Computed values

- Cr7V in P4/mmm: PET-OMat-S (machine-learned potential) shear modulus (Hill average) 106.5 GPa, Young's modulus (Hill average) 274.5 GPa, elastic constant C11 349.9 GPa, elastic constant C12 185.9 GPa, elastic constant C13 113.2 GPa, elastic constant C33 421.6 GPa
- Au2Cu3 in C2/m: PET-OMAD-S (machine-learned potential) (remark: without LO-TO splitting) highest zone-center phonon 194 cm-1
- Ag2C2CaO6 in P-3: rev-vdW-DF2 volume 13.4 Å³/atom
- BaSiZn2 in Cmcm: hybrid DFT (HSE06) transverse speed of sound in a polycrystal 2.410 km/s, elastic Debye temperature 278.4 K
- NaAc2FeSe6 in Fm-3m: DFT (r2SCAN) magnetic moment 0.31 μB/atom
- ordered Ta0.5Nb0.5W in Fm-3m: hybrid DFT (HSE06) volume 16.6 Å³/atom
- InGaWO6 in P-31c, -1% uniaxial strain along [0001]: hybrid DFT (HSE06) mean transverse strain 0.244 %
- La2NaTe4Tl in P2/m: DFT (r2SCAN) (remark: doubtful) electron effective mass 0.63 m_e
- CNTa2 in I41/amd: DFT (r2SCAN) formation energy -0.88 eV/atom
- Hf2S5TaTe in P3m1: r²SCAN+D3(BJ) lattice constant a 3.579 Å, lattice constant c 18.22 Å, density 6.785 g/cm³, mean distance to the nearest neighbour 2.551 Å, shortest distance from S to its first shell of neighbours 2.491 Å, longest distance from S to its first shell of neighbours 2.531 Å
- B2O6PtSr in R-3, under biaxial strain of -1.2% in the (0001) plane: DFT (LDA) hole mass (harmonic mean over directions) 1.942 m_e, energy relative to the unstrained cell 2.154 meV/atom, mean in-plane stress, positive in tension -2.591 GPa
- AgAu2InPd in P3m1: DFT (LDA) (remark: doubtful: it includes the strain energy of another functional's geometry) formation energy -0.11 eV/atom
- BrCs2F6Fe in I4/mmm, +1.2% [110] uniaxial strain: HSE12 magnetic moment 0.50 μB/atom
- O5PdS2 in C2/c, under biaxial strain of +2.4% in the (010) plane: r²SCAN+rVV10 volume 14.3 Å³/atom
- Ag2In2MgSr in P-3m1: DFT-PBEsol volume 24.1 Å³/atom
- ordered TiCl1.5Br1.5 in Amm2, under biaxial strain of +3% in the (010) plane, other dimensions fixed: r²SCAN+D3(BJ) mean distance to the nearest neighbour 2.468 Å, shortest distance from Br to its first shell of neighbours 2.519 Å, longest distance from Br to its first shell of neighbours 2.602 Å
- AlO in P41212: HLE17 hole mass (harmonic mean over directions) 2.547 m_e
- AuW3 in Pm-3n, -0.8% [111] uniaxial strain: AM05 volume 15.7 Å³/atom
- EuGe2PdRu in I-4m2: MACE-MPA-0 (machine-learned potential) bulk modulus 88 GPa
- indium(II) selenide, ultrathin sheet, uniaxial Δa/a0 = +1.6%, with a the shortest lattice vector: DFT (r2SCAN) electron effective mass 0.19 m_e
- lead(II) telluride in Cmcm: r²SCAN+rVV10 calculated smallest direct gap 1.293 eV [experiment: PbTe (rocksalt, Fm-3m): smallest direct gap = 0.32 eV (300 K)]
- Li2MnSe4Si in I-42m, under biaxial strain of +0.75% in the (001) plane: r²SCANh magnetic moment 0.62 μB/atom
- Ta2Ag9Ni in P4/mmm, on the lattice of Ta2Pt9Ni: DFT (LDA) (remark: doubtful: a missing or small moment may come from starting with too little spin, or none) largest spin moment on one atom 0.000 μB
- Li4LuSc3Te8 in C2/m: PET-OMat-S (machine-learned potential) (remark: without LO-TO splitting) highest zone-center phonon 306 cm-1